Calculated properties

With DFT (PBEsol), we obtain for AlCdZr2 (space group P4/mmm, No. 123) (in the Zr2ZnAl lattice) an average nearest-neighbor distance of 2.896 Å and an average Cd-site bond length (12 nearest neighbors) of 3.006 Å.
Calculations on ordered GeTe0.5S1.5 (space group C2, No. 5) (uniaxial strain ∥ [010]: +1%, transverse dimensions constant) with hybrid DFT (HSE06) yield an average nearest-neighbor distance of 2.288 Å, a shortest Ge–neighbor distance in the first coordination shell of 2.231 Å and a d_max from Ge to its first coordination shell of 2.242 Å.
Calculations on alpha-niobium(IV) oxide (+1% (001) biaxial strain, out-of-plane dimension fixed) with hybrid DFT (HSE06) yield an average nearest-neighbor distance of 1.955 Å, a shortest Nb–neighbor distance in the first coordination shell of 1.920 Å and a d_max from Nb to its first coordination shell of 2.179 Å.
With DFT (r2SCAN), we obtain for GaPd5Zr (space group P4/mmm, No. 123) (uniaxial strain ∥ [001]: +2%, transverse dimensions constant) an average nearest-neighbor distance of 2.625 Å, a shortest Ga–neighbor distance in the first coordination shell of 2.540 Å and a d_max from Ga to its first coordination shell of 2.540 Å.
Calculations on Hf3S2Se2Te2 (space group P3m1) (+3.6% shear strain between [1-100] and [0001]) with r2SCAN+D3(BJ) yield an average nearest-neighbor distance of 2.652 Å, a shortest Hf–neighbor distance in the first coordination shell of 2.529 Å and a d_max from Hf to its first coordination shell of 2.870 Å.
Calculations on ZnK2Rb2P2 (space group R-3m, No. 166) (uniaxial strain ∥ [1-100]: +3.6%, transverse dimensions constant) with hybrid DFT (HSE06) yield an average nearest-neighbor distance of 2.872 Å, a shortest Zn–neighbor distance in the first coordination shell of 2.219 Å and a d_max from Zn to its first coordination shell of 2.219 Å.
With DFT (PBEsol), we obtain for TiVMn4 (space group P-3m1) (on the lattice of TiNbMn4) an average nearest-neighbor distance of 2.448 Å and an average V-site bond length (16 nearest neighbors) of 2.782 Å.
With DFT (r2SCAN), we obtain for Nb2WGe2Si4 (space group C2/m, No. 12) (uniaxial strain ∥ [001]: +3%, transverse dimensions constant) an average nearest-neighbor distance of 2.672 Å, a shortest W–neighbor distance in the first coordination shell of 2.672 Å and a d_max from W to its first coordination shell of 2.818 Å.
Calculations on Zn2Ni4Sc3 (space group C2/m, No. 12) (in the Sc3Pd4Zn2 lattice) with DFT (r2SCAN) yield an average nearest-neighbor distance of 2.576 Å and an average distance from the Ni site to the atoms in its nearest-neighbour shell of 2.926 Å.
Calculations on Pd3Si4 (space group R-3m, No. 166) (+2.4% (0001) biaxial strain, out-of-plane dimension fixed) with DFT (r2SCAN) yield an average nearest-neighbor distance of 2.507 Å, a shortest Si–neighbor distance in the first coordination shell of 2.453 Å and a d_max from Si to its first coordination shell of 2.654 Å.
With hybrid DFT (HSE06), we obtain for BaZrO3 (BZO) (space group I4/mcm, No. 140) (strained +6.75% in shear between [110] and [001]) an average nearest-neighbor distance of 2.253 Å, a shortest Zr–neighbor distance in the first coordination shell of 2.099 Å and a d_max from Zr to its first coordination shell of 2.101 Å.
Calculations on wurtzite AlN (space group P63mc) (+3.38% shear strain between [11-20] and [1-100]) with hybrid DFT (HSE06) yield an average nearest-neighbor distance of 1.880 Å, a shortest N–neighbor distance in the first coordination shell of 1.880 Å and a d_max from N to its first coordination shell of 1.898 Å.
With DFT (r2SCAN), we obtain for Sn2Rh3CoSc2 (space group Fmmm, No. 69) (uniaxial strain ∥ [100]: +3%, transverse dimensions constant) an average nearest-neighbor distance of 2.788 Å, a shortest Rh–neighbor distance in the first coordination shell of 2.788 Å and a d_max from Rh to its first coordination shell of 3.035 Å.
With hybrid DFT (HSE06), we obtain for LuCs3F6 (space group Fm-3m, No. 225) (in the Cs3ScF6 lattice) an average nearest-neighbor distance of 2.447 Å and an average Lu-site bond length (6 nearest neighbors) of 2.121 Å.
Calculations on Al2Ga3In2P7 (space group R3m, No. 160) (uniaxial strain ∥ [1-100]: +1.5%, transverse dimensions constant) with DFT (r2SCAN) yield an average nearest-neighbor distance of 2.390 Å, a shortest Ga–neighbor distance in the first coordination shell of 2.356 Å and a d_max from Ga to its first coordination shell of 2.427 Å.
Calculations on Na2BaGeSSe3 (space group Cm, No. 8) (+2% (001) biaxial strain, out-of-plane dimension fixed) with hybrid DFT (HSE06) yield an average nearest-neighbor distance of 2.553 Å, a shortest Se–neighbor distance in the first coordination shell of 2.362 Å and a d_max from Se to its first coordination shell of 2.373 Å.
Calculations on Ga6S2OSe6 (space group Imm2, No. 44) (in the Al6S2OSe6 lattice) with hybrid DFT (HSE06) yield an average nearest-neighbor distance of 2.214 Å and an average distance from the Ga site to the atoms in its nearest-neighbour shell of 2.317 Å.
With DFT (r2SCAN), we obtain for TiNbSi4 (space group C2/m) (+3% biaxial strain in the (001) plane, other dimensions held) an average nearest-neighbor distance of 2.528 Å, a shortest Ti–neighbor distance in the first coordination shell of 2.640 Å and a d_max from Ti to its first coordination shell of 2.944 Å.
With DFT (PBEsol), we obtain for Ru5Pt3 (space group C2/m) (on the lattice of Fe5Pt3) an average nearest-neighbor distance of 2.619 Å and an average Ru-site bond length (12 nearest neighbors) of 2.640 Å.
With DFT (r2SCAN), we obtain for AlMo5 (space group Cmmm) (+1.5% biaxial strain in the (010) plane, other dimensions held) an average nearest-neighbor distance of 2.702 Å, a shortest Mo–neighbor distance in the first coordination shell of 2.652 Å and a d_max from Mo to its first coordination shell of 3.291 Å.
Calculations on BiCuS2 (space group I-42d, No. 122) (in the CuInS2 lattice) with DFT (r2SCAN) yield an average nearest-neighbor distance of 2.307 Å and an average Bi-site bond length (4 nearest neighbors) of 2.639 Å.
With DFT (PBEsol), we obtain for AuBGeS4 (space group I-4, No. 82) (in the AgBGeS4 lattice) an average nearest-neighbor distance of 2.050 Å and an average Au-site bond length (4 nearest neighbors) of 2.453 Å.
Calculations on Hf4BC3 (space group Pm-3m, No. 221) (uniaxial strain ∥ [111]: +2.4%, transverse dimensions constant) with DFT (r2SCAN) yield an average nearest-neighbor distance of 2.357 Å, a shortest Hf–neighbor distance in the first coordination shell of 2.357 Å and a d_max from Hf to its first coordination shell of 2.357 Å.
Calculations on Y2MnZrS6 (space group R3) (spins up-up-down) with DFT (PBEsol) yield an average nearest-neighbor distance of 2.530 Å.